Relaxed structures from a DFT study of an O dangling bond (backed by two Al) near the interface of amorphous Al2O3 on monolayer WSe2

They can include metastable forms and reference structures, such as a clean host or a free molecule. Learned potentials proposed many of the starting structures, and made any amorphous part.

A reaction's end (Al64H8O100Se32W16), relaxed in HSE06+D3(BJ):
220
Lattice="13.1978 0 0 0 11.4296 0 0 0 19.3007" pbc="T T T"
Se 0.678 0.899 1.648
Se 3.966 0.912 1.604
Se 7.278 0.92 1.611
Se 10.572 0.92 1.647
Se 2.31 3.756 1.616
Se 5.622 3.755 1.617
Se 0.653 6.618 1.629
Se 3.969 6.599 1.582
Se 7.281 6.607 1.6
Se 2.309 9.482 1.59
Se 5.62 9.484 1.577
Se 8.928 9.486 1.606
Se 12.21 9.493 1.621
Se 8.916 3.776 1.653
Se 12.204 3.795 1.683
Se 10.568 6.64 1.657
W 3.969 8.513 3.221
W 7.262 8.523 3.236
W 5.619 11.386 3.248
W 0.679 2.817 3.296
W 3.964 2.812 3.269
W 7.267 2.812 3.284
W 10.558 2.82 3.309
W 2.329 5.663 3.258
W 5.62 5.669 3.255
W 8.914 5.679 3.294
W 12.21 5.688 3.313
W 0.67 8.537 3.261
W 10.567 8.543 3.285
W 2.335 11.377 3.265
W 8.91 11.384 3.273
W 12.223 11.385 3.291
Se 0.692 0.902 4.923
Se 3.98 0.903 4.917
Se 7.255 0.899 4.923
Se 10.556 0.897 4.939
Se 2.33 3.772 4.938
Se 5.61 3.771 4.924
Se 0.694 6.632 4.914
Se 3.974 6.624 4.895
Se 7.25 6.64 4.915
Se 2.347 9.458 4.891
Se 5.6 9.469 4.877
Se 8.886 9.469 4.903
Se 12.228 9.483 4.933
Se 8.9 3.77 4.953
Se 12.221 3.77 4.959
Se 10.556 6.649 4.952
H 1.391 7.459 7.047
H 1.715 11.128 7.121
H 9.544 6.232 7.45
O 12.343 0.592 7.699
H 7.439 8.499 7.759
O 6.961 9.339 7.815
O 9.711 10.27 7.782
O 1.479 10.531 7.836
O 1.399 2.232 7.931
O 9.452 5.424 7.953
O 1.323 7.592 8.002
Al 10.63 0.398 8.065
O 4.217 7.486 8.121
O 9.103 1.131 8.236
O 6.862 6.105 8.157
O 6.617 0.437 8.328
O 7.069 3.376 8.328
O 4.286 1.92 8.404
O 11.666 3.245 8.365
O 12.019 6.017 8.354
O 12.138 8.972 8.368
Al 8.034 10.876 8.387
Al 12.971 2.174 8.47
O 4.389 4.712 8.536
Al 5.311 8.917 8.501
O 4.225 10.289 8.615
Al 13.004 10.565 8.607
Al 5.375 3.28 8.71
Al 12.866 7.391 8.746
Al 10.919 4.743 8.844
Al 7.938 4.945 8.827
Al 5.358 6.287 8.903
Al 5.052 0.4 8.993
Al 2.612 2.004 9.081
Al 8.258 2.327 9.118
Al 2.728 7.313 9.052
Al 10.571 9.446 9.073
Al 2.449 10.272 9.373
O 9.31 3.694 9.549
O 11.356 11.027 9.658
O 5.913 7.994 9.834
O 2.309 5.832 9.875
O 9.771 8.198 9.901
O 2.708 0.47 10.019
O 0.726 10.079 10.041
O 8.372 10.461 10.117
O 13.15 1.72 10.237
Al 3.599 4.594 10.194
O 2.879 8.661 10.212
O 2.472 3.172 10.433
O 5.284 3.353 10.531
O 0.12 7.406 10.488
O 5.094 0.606 10.735
O 7.734 1.716 10.65
O 7.59 4.998 10.671
O 10.637 5.488 10.667
O 4.909 5.885 10.652
Al 1.007 5.952 11.133
Al 8.536 8.941 11.134
Al 11.949 0.706 11.157
Al 9.225 4.422 11.249
O 0.056 4.432 11.272
Al 10.69 7.234 11.299
Al 13.179 9.189 11.386
Al 8.556 0.262 11.453
Al 6.143 1.786 11.541
Al 0.903 2.769 11.506
Al 5.747 7.64 11.507
Al 6.012 4.719 11.585
Al 3.515 0.59 11.663
O 10.234 0.907 11.664
O 11.459 8.833 11.719
O 9.077 7.432 11.989
Al 2.99 8.656 12.002
O 6.902 8.902 12.022
O 10.43 3.455 12.169
Al 11.72 4.697 12.18
O 12.624 10.812 12.249
O 3.598 10.341 12.4
O 1.861 0.99 12.537
O 2.014 6.177 12.496
O 1.311 8.845 12.549
O 9.075 10.068 12.495
O 7.058 0.405 12.553
O 12.546 1.822 12.647
O 6.592 3.255 12.639
O 6.43 6.334 12.636
O 4.375 7.771 12.627
O 11.665 6.447 12.664
O 4.297 1.863 12.797
O 4.514 4.739 13.019
O 1.79 3.433 13.063
O 8.726 5.081 13.122
Al 10.835 9.985 13.074
Al 10.588 1.901 13.225
Al 8.088 6.72 13.159
Al 0.314 0.488 13.472
Al 7.372 9.635 13.6
Al 2.635 5.081 13.713
O 8.725 2.179 13.78
O 12.219 4.261 13.832
Al 4.994 6.438 13.795
Al 2.734 1.943 13.882
Al 5.191 3.186 13.904
Al 7.934 3.737 13.872
O 10.808 0.063 14.049
Al 7.502 0.98 14.134
Al 3.948 10.37 14.127
Al 11.81 7.053 14.289
O 7.89 8.014 14.344
Al 1.184 8.959 14.284
Al 0.485 3.533 14.371
O 10.982 8.674 14.375
O 5.578 9.953 14.608
O 0.499 10.535 14.697
O 0.937 1.844 14.847
O 6.553 4.285 14.845
O 3.571 6.169 14.827
O 2.883 9.091 14.831
O 7.926 10.856 14.786
O 3.327 0.447 14.854
O 6.138 1.789 14.917
O 3.661 3.186 14.941
O 0.216 7.634 14.935
O 10.985 2.302 14.982
O 1.413 4.886 15.032
Al 11.219 4.045 15.323
O 5.852 6.93 15.435
O 11.111 5.931 15.476
Al 10.642 0.632 15.728
O 9.431 4.165 15.928
Al 7.571 7.625 16.079
Al 10.574 8.93 16.114
O 12.818 3.592 16.243
Al 4.41 6.42 16.331
O 8.972 1.185 16.413
Al 5.776 10.145 16.38
O 12.25 0.499 16.53
Al 6.635 4.689 16.54
O 9.419 7.691 16.515
O 9.931 10.459 16.531
Al 0.206 10.56 16.52
Al 8.244 10.9 16.534
Al 3.218 0.518 16.622
Al 0.272 1.832 16.64
Al 3.042 8.956 16.643
Al 6.091 1.756 16.688
Al 3.637 3.48 16.699
Al 0.905 4.806 16.707
Al 9.664 5.92 16.666
Al 0.198 7.796 16.755
O 7.183 9.207 16.809
O 7.777 5.968 16.861
O 12.165 9.059 16.877
O 4.077 10.385 16.942
Al 8.98 2.809 17.009
O 4.866 4.786 16.978
O 1.355 9.161 16.984
O 6.604 0.144 17.071
O 1.515 0.496 17.063
O 4.34 1.865 17.143
O 7.165 3.094 17.239
O 3.762 7.602 17.336
O 2.062 3.656 17.358
O 0.392 6.263 17.453
O 10.227 2.855 18.23
O 10.481 5.474 18.158
H 11.385 5.792 18.223
O 12.785 2.151 18.389
H 11.795 2.352 18.351
H 10.406 3.812 18.399
H 13.189 2.839 18.929

A reaction's end (Al64H8O100Se32W16), relaxed in HSE06+D3(BJ):
220
Lattice="13.1978 0 0 0 11.4296 0 0 0 19.3007" pbc="T T T"
Se 3.83 0.69 1.631
Se 7.137 0.697 1.649
Se 2.171 3.541 1.638
Se 5.483 3.535 1.643
Se 0.508 6.396 1.644
Se 3.826 6.384 1.609
Se 7.137 6.394 1.633
Se 2.17 9.257 1.621
Se 5.48 9.266 1.612
Se 8.784 9.272 1.634
Se 12.068 9.27 1.642
Se 0.536 0.683 1.657
Se 10.428 0.704 1.666
Se 8.773 3.553 1.672
Se 12.058 3.58 1.708
Se 10.423 6.423 1.683
W 0.537 2.599 3.311
W 3.823 2.592 3.293
W 7.128 2.595 3.315
W 10.417 2.605 3.329
W 2.179 5.449 3.282
W 5.472 5.449 3.281
W 8.773 5.456 3.316
W 12.074 5.473 3.335
W 0.523 8.305 3.283
W 3.832 8.292 3.255
W 7.124 8.314 3.272
W 10.421 8.329 3.309
W 2.191 11.161 3.285
W 5.477 11.163 3.285
W 8.774 11.162 3.307
W 12.087 11.168 3.305
Se 0.552 0.687 4.935
Se 3.833 0.685 4.944
Se 5.466 3.551 4.949
Se 3.826 6.401 4.926
Se 7.109 6.42 4.931
Se 2.196 9.237 4.912
Se 5.462 9.247 4.918
Se 8.752 9.252 4.947
Se 7.117 0.68 4.955
Se 10.43 0.685 4.955
Se 2.186 3.557 4.955
Se 8.765 3.553 4.981
Se 12.083 3.553 4.976
Se 0.544 6.407 4.952
Se 10.416 6.433 4.967
Se 12.086 9.266 4.951
H 1.477 8.187 7.135
H 1.76 11.225 7.152
H 9.621 6.267 7.455
O 12.373 0.663 7.705
O 6.908 9.619 7.809
O 9.754 10.318 7.766
O 1.532 10.592 7.841
O 1.434 2.257 7.923
Al 10.654 0.437 8.044
O 9.475 5.485 7.987
O 1.373 7.709 7.967
H 7.381 7.019 8.056
O 4.277 7.599 8.11
O 9.167 1.214 8.157
O 6.938 6.168 8.166
O 7.043 3.487 8.294
O 12.026 6.124 8.348
Al 8.017 10.886 8.347
O 4.307 1.988 8.406
O 11.744 3.352 8.385
O 12.192 9.052 8.352
O 6.782 0.792 8.505
Al 13.004 2.235 8.468
O 4.466 4.841 8.524
Al 5.429 9.055 8.467
Al 13.043 10.646 8.625
Al 5.368 3.358 8.713
Al 12.917 7.475 8.717
O 4.29 10.406 8.658
Al 10.975 4.82 8.854
Al 8.037 4.871 8.875
Al 5.146 0.502 9.012
Al 8.095 2.216 9.04
Al 5.35 6.409 8.95
Al 2.77 7.418 9.018
Al 10.607 9.5 9.047
Al 2.635 2.061 9.091
Al 2.51 10.36 9.39
O 9.267 3.657 9.524
O 11.4 11.077 9.657
O 2.341 5.922 9.816
O 6 8.003 9.787
O 9.811 8.25 9.88
O 0.777 10.145 10.047
O 2.729 0.554 10.05
O 8.423 10.546 10.108
O 13.188 1.776 10.235
Al 3.622 4.68 10.193
O 2.941 8.739 10.208
O 2.486 3.265 10.411
O 5.27 3.453 10.525
O 0.165 7.467 10.464
O 10.637 5.506 10.645
O 7.788 1.817 10.722
O 7.603 5.059 10.65
O 4.924 5.972 10.667
O 5.134 0.681 10.753
Al 11.989 0.753 11.149
Al 1.045 6.012 11.098
Al 8.572 9.015 11.106
Al 9.239 4.385 11.218
O 0.081 4.499 11.255
Al 10.706 7.28 11.272
Al 0.019 9.24 11.376
Al 8.602 0.329 11.453
Al 0.923 2.842 11.497
Al 5.793 7.711 11.491
Al 6.192 1.821 11.593
Al 6.027 4.779 11.596
Al 3.553 0.654 11.677
O 10.285 0.945 11.676
O 11.496 8.877 11.708
O 9.094 7.491 11.957
Al 3.035 8.729 11.994
O 6.931 8.982 11.989
O 10.469 3.485 12.16
Al 11.739 4.745 12.166
O 12.662 10.86 12.248
O 2.075 6.204 12.449
O 3.644 10.404 12.402
O 1.353 8.89 12.54
O 9.111 10.119 12.49
O 7.099 0.436 12.579
O 1.911 1.032 12.556
O 12.597 1.876 12.644
O 6.621 3.316 12.642
O 6.466 6.398 12.621
O 11.676 6.494 12.639
O 4.42 7.842 12.615
O 4.344 1.924 12.807
O 4.558 4.801 13.019
O 1.827 3.484 13.051
O 8.755 5.121 13.097
Al 8.129 6.766 13.138
Al 10.875 10.041 13.06
Al 10.63 1.942 13.226
Al 0.36 0.538 13.465
Al 7.421 9.704 13.573
Al 2.676 5.133 13.699
O 8.764 2.23 13.775
O 12.253 4.314 13.816
Al 5.03 6.512 13.785
Al 2.772 1.998 13.891
Al 5.232 3.247 13.914
Al 7.977 3.79 13.881
O 10.849 0.111 14.053
Al 3.99 10.429 14.129
Al 7.555 1.027 14.157
Al 11.839 7.109 14.263
O 7.923 8.068 14.318
Al 1.224 9.014 14.276
Al 0.52 3.587 14.358
O 11.017 8.729 14.361
O 5.619 10.012 14.606
O 0.542 10.59 14.692
O 0.985 1.904 14.848
O 6.592 4.339 14.847
O 3.603 6.233 14.812
O 2.923 9.147 14.824
O 7.975 10.896 14.792
O 3.374 0.505 14.861
O 6.185 1.845 14.924
O 3.699 3.247 14.942
O 0.248 7.687 14.913
O 11.025 2.354 14.978
O 1.448 4.944 15.014
Al 11.255 4.098 15.311
O 11.14 5.984 15.448
O 5.885 6.993 15.421
Al 10.684 0.685 15.73
O 9.458 4.215 15.906
Al 7.607 7.683 16.056
Al 10.613 8.989 16.1
O 12.855 3.648 16.231
Al 4.446 6.475 16.318
O 9.005 1.239 16.401
Al 5.818 10.197 16.376
O 12.294 0.557 16.529
Al 6.676 4.742 16.542
O 9.456 7.749 16.491
O 9.975 10.515 16.542
Al 0.248 10.615 16.513
Al 8.285 10.945 16.538
Al 3.263 0.57 16.627
Al 0.321 1.888 16.631
Al 9.7 5.977 16.642
Al 3.081 9.008 16.637
Al 6.134 1.809 16.694
Al 3.678 3.535 16.701
Al 0.942 4.862 16.69
Al 0.233 7.851 16.734
O 7.816 6.027 16.845
O 7.223 9.257 16.805
O 12.204 9.115 16.86
O 4.118 10.434 16.942
Al 9.022 2.863 17.003
O 4.905 4.844 16.972
O 1.393 9.211 16.971
O 6.645 0.194 17.073
O 1.559 0.547 17.059
O 4.382 1.921 17.147
O 7.207 3.149 17.244
O 2.099 3.715 17.347
O 3.797 7.652 17.329
O 0.425 6.318 17.435
O 10.536 5.525 18.119
O 10.278 2.908 18.215
H 11.439 5.848 18.181
O 12.867 2.206 18.388
H 11.882 2.415 18.365
H 10.46 3.864 18.38
H 0.099 2.872 18.934
